With optB88-vdW//rev-vdW-DF2, we obtain for the elementary step Al(CH$_3$)$_3$Cl* + NiCl* → Al(CH$_3$)$_2$Cl* + Ni(CH$_3$)Cl* on Al/Ni-terminated NiAl(110) (remark: this method puts whole depositions too far uphill) a ΔE of reaction with adsorbates at infinite separation of -0.80 eV.
Calculations on an extra Si atom adsorbed on the terminating Si layer of MnP-type NiSi(101) (most stable rearrangement of the surface atoms found with 1×1 periodicity) with RPBE (remark: not checked against measurements; this form of the face wouldn't be stable in equilibrium) yield a ΔE$_f$^eff vs. stoichiometric bulk at 300 °C of -0.12 eV.
With LAK on r2SCAN geometries, we obtain for an O atom (bonded to 3 Ga; 3.47 Å from the defect) at an O vacancy holding two H (charge +2; as one H on metal and a hydroxyl; the missing O was bonded to 4 Ga; nearest metals Ga at 1.8 Å, Ga at 2.1 Å, Ga at 2.2 Å, Ga at 2.4 Å and Ga at 3.3 Å) in amorphous form of Ga$_2$O$_3$ (remark: such values missed their lab check; a learned potential made the glass) a nuclear quadrupole coupling constant C_Q of ¹⁷O of 3.29 MHz.
Calculations on DB_Si (Ge2Si back-bond configuration) near the Si$_{0.75}$Ge$_{0.25}$(001)/SiO$_2$/HfO$_2$ interface (Si$_{0.75}$Ge$_{0.25}$ at the in-plane lattice constant of Si) (0.6 Å into the Si0.75Ge0.25 from interface 4, the lower (001) face of Si0.75Ge0.25 against SiO2, total charge 0, reaction: Si-H → bare Si + H on a nearby anion) with hybrid DFT (HSE06) (remark: one path at one site in one model; the products have a lower arrangement; this method missed its lab check) yield a reverse energy barrier of 0.39 eV and an E$_{FS}$ − E$_{IS}$ of 1.86 eV.
With hybrid DFT (HSE06), we obtain for Si$_\text{Y}$ in trigonal YOF (chemical potentials referenced to the elemental phases) (remark: a hybrid suits this metal reservoir poorly; not checked against measurements) a formation energy with the Fermi level at midgap of 3.41 eV, a lowest-formation-energy charge state at midgap of 1 e and a defect formation energy at the valence band maximum (q = +1) of 0.09 eV.
Calculations on dissociation of adsorbed AlH$_2$Br into AlHBr* and H* on Al-terminated Al$_3$Ti(110) with RPBE//rev-vdW-DF2 (remark: this method puts whole depositions too far uphill) yield a ΔE of reaction with adsorbates at infinite separation of 0.10 eV.
Calculations on oxygen vacancy in low-density amorphous InGaZnO$_4$ (5.53 g/cm³) (S8 (168-atom structural model)) with HISS + transition-state theory with r2SCAN prefactors (remark: a learned potential made the glass; not checked against measurements) yield a log₁₀(D / cm² s⁻¹) in charge state +2 at 100 °C of -21.6, a log₁₀(D / cm² s⁻¹) in charge state +2 at 200 °C of -17.5, a log₁₀(D / cm² s⁻¹) in charge state +2 at 300 °C of -14.8 and a log₁₀(D / cm² s⁻¹) in charge state +2 at 400 °C of -13.0.
With ωB97M-V//r2SCAN+rVV10, we obtain for the reaction C2H5O* + H2O → EtOH + OH* at a full inhibitor layer of ethanol (bound by EtOH + OH* → C2H5O* + H2O; 5.4 per nm²) on amorphous Al$_2$O$_3$ film surface with an areal OH density of 7.2/nm² (supercell area of 1.11 nm²) (remark: r2SCAN+rVV10 missed its lab check on layers' densities and losses; one patch of a glass that a learned potential made; the reference surface relaxed to a lower form; the slab has a lower form) a reaction barrier from the adsorbed state of 0.91 eV, a TS energy relative to separated reactants of 0.07 eV, a reaction energy before product desorption, relative to the separated reactants of -0.19 eV, an overall reaction energy, separated reactants to separated products of 0.21 eV and an energy cost of desorbing the volatile by-product of 0.40 eV.
Calculations on the reaction HfCp(NMe2)3 → Hf(C5H5)(NMe2)2* + NMe2* (HfCp(NMe2)3 = (cyclopentadienyl)tris(dimethylamido)hafnium) at a full inhibitor layer of aniline (bound by aniline → C6H6N* + ½ H2; 1.9 per nm²) on pristine Ru(0001) (cell footprint 1.57 nm², gas pressure set to 10 Pa) with transition-state theory on r2SCAN+rVV10 (remark: not checked against measurements; an unconfirmed saddle; with estimated vibrations) yield a log10 of the frequency factor for reaction of the adsorbed molecule in s⁻¹ at 250 °C of 8.4 and a log k (base 10, k in s⁻¹) for the surface reaction from the adsorbed state at 250 °C of -12.3.
Calculations on the reaction Si2H6(g) → SiH3* + SiH3* (dissociative adsorption) at the two atoms of one dimer (bare Si and bare Si) on otherwise H-covered Si0.75Ge0.25(001)-2×1, strained to the lattice of Si (−1.0%) (2.36 nm² cell) with transition-state theory on ωB97M-V//r2SCAN+rVV10 (remark: r2SCAN+rVV10 missed its lab check on barriers; one random arrangement of the alloy) yield a log10 k$_{ads}$→TS (k in s⁻¹) at 800 °C of 9.4 and a log10 k$_{ads}$→TS (k in s⁻¹) at 1000 °C of 9.9.
With DFT (r2SCAN), we obtain for an O atom (bonded to 3 In and 1 Zn at 2.03 to 2.32 Å) in amorphous phase of In-Ga-Zn-O with 3:1:1 cation stoichiometry (pristine structure from quench run 1) (remark: such values missed their lab check; a learned potential made the glass) a nuclear quadrupole coupling constant C_Q of ¹⁷O of -2.32 MHz and an EFG tensor asymmetry of 0.27.
Calculations on an O atom (of a hydroxyl; neighbours In at 2.12 Å (which has 5 O), In at 2.17 Å (5 O); H at 0.981 Å; 0.98 Å from the defect) at interstitial H (charge -1; as a hydroxyl; nearest metals In at 2.5 Å, In at 2.6 Å, In at 2.8 Å, Zn at 2.8 Å and Ga at 3.0 Å) in amorphous In-Ga-Zn oxide (In:Ga:Zn = 1:1:2) with DFT (r2SCAN) (remark: not checked against measurements; a learned potential made the glass; metals trap two of the electrons, and in HSE06 such forms are almost never as stable as charge +1; includes a lasting rearrangement of the glass; without the cell's charged background, about 0.2 eV higher per unit of positive charge; with the core hole its sign may differ) yield an O 1s BE shift (initial state only) vs. mean O BE of the defect-free film of 0.51 eV and an O 1s binding energy shift in the initial-state approximation, relative to the same atom without the defect of 0.91 eV.
Calculations on Pca2₁ ZrO$_2$ with 6.25% Pr on cation sites, compensated by vacancies on 1.56% of O sites (σ = 0, single SQS configuration, Zr$_{30}$Pr$_2$O$_{63}$) with r2SCAN+rVV10 yield a mean Born effective charge on Pr atoms of 4.20 e, a mean Born effective charge on Zr atoms of 5.35 e and a mean Born effective charge on O atoms of -2.68 e.
Calculations on the reaction C (adatom) + Si (top layer) → C (top layer) + Si (adatom) (an adatom's exchange into the top layer) on clean Si(001)-(2×1) under +3.0% biaxial strain (surface supercell of 2.51 nm²) with rev-vdW-DF2//r2SCAN+rVV10 (remark: not checked against measurements; a bare dimer is flat rather than buckled in some state; on this stretched face a flat dimer may be lower) yield an activation barrier of 0.89 eV and a barrier for the reverse reaction of 1.13 eV.
Calculations on migration of the Te$_\text{Ge}$–v$_\text{Ge}$ pair in diamond-cubic Ge [Fd$\bar{3}$m] (path: the lowest for long-range travel, charge -2) with hybrid DFT (HSE06) (remark: the same calculation in r2SCAN missed its lab check) yield a ΔP$_{min}$, lowest principal value of the transition-state elastic dipole tensor less the orientational average of the ground-state one (P > 0 for expansion) of -4.0 eV, a ΔP$_2$ (ΔP$_1$ ≤ ΔP$_2$ ≤ ΔP$_3$), principal values of the saddle-point elastic dipole minus the orientation-averaged ground-state dipole, positive = expansive of 0.9 eV and a max. principal value of the migration dipole tensor, transition state minus orientational average of the ground state (> 0 for expansion) of 2.6 eV.
Calculations on O$_\text{i}$–H$_\text{i}$ in diamond cubic Si (charge -1, Cs symmetry, local vibrational mode: the 2nd highest of 5, an asymmetric Si-O-Si stretch) with DFT (r2SCAN) yield a fractional contribution of the defect's oxygen atom to the kinetic energy of the mode of 0.79, a squared amplitude of the normalized mass-weighted eigenvector on a Si atom 1.60 Å from the defect O of 0.18, a squared amplitude of the normalized mass-weighted eigenvector on a Si atom 1.63 Å from the defect H of 0.03 and an angular deviation from ⟨111⟩ of the motion of the oxygen atom in the defect of 1 deg.
With ωB97X-D3(BJ), we obtain for gaseous [(AlI3)2]⁻ (doublet, rearranged, anion of: aluminium triiodide dimer) a ZPE of 0.174 eV, a lowest harmonic wavenumber ν̃_min of 16 cm⁻¹ and a harmonic wavenumber of the highest-frequency mode of 410 cm⁻¹.
Calculations on tetragonal (P42/nmc) Hf0.5Zr0.5O2 with Al on 6.25% of the cation sites, Ga on 6.25% of the cation sites and compensating vacancies on 3.12% of the O sites (stress-free, one quasi-random Hf14Zr14Al2Ga2O62 cell) with hybrid DFT (HSE06) (remark: not checked against measurements; the tetragonal cell is distorted, and is tetragonal only on average) yield a one third of the trace of the optical dielectric tensor of 4.34.
Calculations on a Zn atom (bonded to 3 O; to 4 O without the defect; 1.80 Å from the defect) at an O vacancy (charge 0; the missing O was bonded to 2 Ga and 1 Zn; nearest metals Ga at 1.6 Å, Ga at 1.7 Å, Zn at 1.8 Å, Ga at 3.7 Å and Zn at 3.9 Å) in amorphous phase of In-Ga-Zn-O with 1:3:2 cation stoichiometry with DFT (r2SCAN) (remark: such values missed their lab check; a learned potential made the glass) yield a zinc-67 quadrupolar coupling C_Q of 9.1 MHz and an EFG tensor asymmetry of 0.34.
Calculations on *Nb(CO)$_4$ → *Nb(CO)$_3$ + *CO on the Si-terminated (10$\bar{1}$2) facet of NbSi$_2$ with RPBE//rev-vdW-DF2 (remark: the surface itself rearranges) yield an E$_a$ from the adsorbed reactant of 0.29 eV.
Calculations on the reaction F* + SiMe3(NMe2) → NMe2* + SiMe3F (SiMe3(NMe2) = (dimethylamino)trimethylsilane) on amorphous SiO$_2$ with 4.1 × 10¹⁴ F atoms/cm² (supercell area of 1.45 nm²) with r2SCAN+rVV10 (remark: one patch of a glass that a learned potential made; the slab has a lower form) yield a d$_{TS}$(Si–F) of the bond formed in the reaction of 1.82 Å, a d$_{TS}$(N–Si) of the bond formed in the reaction of 1.82 Å, a d$_{TS}$(F–Si) of the bond cleaved in the reaction of 1.87 Å, a d$_{TS}$(Si–N) of the bond cleaved in the reaction of 2.16 Å and a lower limit on the imaginary-mode wavenumber at the TS of 75 cm⁻¹.
Calculations on an isolated pair of neutral As and I atoms (lowest electronic state found, relative to the separate atoms) with scalar-relativistic r2SCAN (remark: not checked against measurements) yield an interaction energy ΔE$_{int}$ at 0.7 Å of 855.6 eV, an interaction energy ΔE$_{int}$ at 0.8 Å of 520.9 eV, an interaction energy ΔE$_{int}$ at 0.9 Å of 320.7 eV, an interaction energy ΔE$_{int}$ at 1 Å of 203.5 eV, an interaction energy ΔE$_{int}$ at 1.1 Å of 133.3 eV and an interaction energy ΔE$_{int}$ at 1.2 Å of 89.16 eV.
With hybrid DFT (HSE06), we obtain for silicon interstitial migration in monoclinic ordered Hf$_{0.5}$Zr$_{0.5}$O$_2$ [Pc] (an ordered alloy, path: the lowest for long-range travel along one line, charge +4) (remark: not checked against measurements) a migration energy barrier of 2.22 eV.
Calculations on a surface Hf atom (bonded to 6 O, and to C of the adsorbate; 1.5 Å below the adsorbate-free surface's top heavy atom) beside intact adsorbed 1,3-dimethylimidazol-2-ylidene on monoclinic HfO$_2$($\bar{1}$11) hydroxylated to 2.3 bridged and 2.3 terminal OH groups/nm² (0.76 nm⁻² coverage) with r2SCAN ΔSCF on r2SCAN+rVV10 geometries (remark: its lab check passed, but had no case like this; its calibration, in a metal, may not carry over; less sure for a transition metal in a compound) yield a Hf 4f7/2 core-level binding energy (CLBE, from the surface's pre-adsorption vacuum level, aligned to one measured peak) of 21.43 eV.
Calculations on the gas-phase reaction Ir(hfac)(chd) → Ir(chd) + hfac (chd: 1,3-cyclohexadiene, hfac: hexafluoroacetylacetonato) with a collision-limit estimate on ωB97M-V//PBE0-D3(BJ) (remark: not checked against measurements) yield a log10 of the upper limit to the high-pressure-limit rate constant (s⁻¹) at 200 °C of -37.0, a log10 of the upper limit to the high-pressure-limit rate constant (s⁻¹) at 300 °C of -26.7 and a log10 of the upper limit to the high-pressure-limit rate constant (s⁻¹) at 400 °C of -19.5.
With B2GP-PLYP-D3(BJ)//ωB97X-D3(BJ), we obtain for the gas-phase DEA channel Pd(CO)$_4$ + e⁻ → Pd(CO)$_3$⁻ + CO (remark: not checked against measurements) an E$_{th}$ (thermochemical, 0 K) of -0.32 eV.
With LAK on r2SCAN geometries, we obtain for an O atom (bonded to 1 In and 2 Zn; 3.93 Å from the defect) at interstitial H (charge +1; as a hydroxyl; nearest metals Zn at 2.4 Å, Zn at 2.5 Å, Zn at 2.5 Å, Zn at 2.6 Å and Zn at 2.7 Å) in amorphous In-Zn oxide (In:Zn = 1:5) (remark: such values missed their lab check; a learned potential made the glass; includes a lasting rearrangement of the glass; the sign means little, as η is near 1) a nuclear quadrupole coupling constant C_Q of ¹⁷O of 3.08 MHz.
With PBEsol + transition-state theory with r2SCAN vibrations, we obtain for the Si vacancy on the Si-terminated C40-TaSi$_2$(10$\bar{1}$0) surface (most stable rearrangement of the surface atoms found with 1×1 periodicity) (remark: the same calculation in r2SCAN missed its lab check on pure metals' adatoms; a lower form of the defect may exist; this form of the face wouldn't be stable in equilibrium) a log10 of the surface-defect hopping diffusivity in cm²/s at 300 °C, transverse to [010] of -20.1.
With B2GP-PLYP-D3(BJ)//ωB97X-D3(BJ), we obtain for the gas-phase dissociative ionization e⁻ + PtCl2(CO) → PtCl2⁺ + CO + 2 e⁻ (remark: not checked against measurements) an E$_{th}$ (thermochemical, 0 K) of 12.23 eV.
With r2SCAN+rVV10, we obtain for a freestanding anatase-phase (I41/amd) TiO$_2$ nanosheet with (100) faces and 8 cation layers (lateral cell dimensions optimized, as-cut areas used, no adsorbates) (remark: not checked against measurements) a d_1,2 (cation layers numbered from the surface, mean of both surfaces) of 1.633 Å, a d_2,3 (cation layers numbered from the surface, mean of both surfaces) of 2.111 Å, a d_3,4 (cation layers numbered from the surface, mean of both surfaces) of 1.749 Å and a d_4,5 (cation layers numbered from the surface, mean of both surfaces) of 2.035 Å.
Calculations on the reaction Si-O + H2O → Si-OH + H-O of one molecule with one Si-O bond in amorphous Zn$_2$SiO$_4$ network (at one 1.65 Å bond picked as typical, with the attacked Si bonded to 4 O, and the leaving O to 1 Si and 2 Zn at angles of 117° and 134° to the bond, with the molecule beside it, before it reacts) with r2SCAN+rVV10 (remark: a learned potential made the glass; other bonds change too) yield a Bader charge on the attacked Si atom of 3.22 e, a Bader effective charge of the departing O atom of -1.47 e, a partial charge (Bader) on the molecule's O of -1.32 e and a partial charge (Bader) on the transferred H of 0.68 e.
With rev-vdW-DF2, we obtain for the phase change WOCl$_4$ (solid) → WOCl$_4$ (gas) (chain structure, space group I4, 1 formula unit per primitive cell) (remark: this method missed its lab check on differences between like compounds; probably too high, as the crystal has no thermal expansion or disorder) a ΔS$_{subl}$ (T = 298 K, P = 1 bar) of 201 J/(mol K).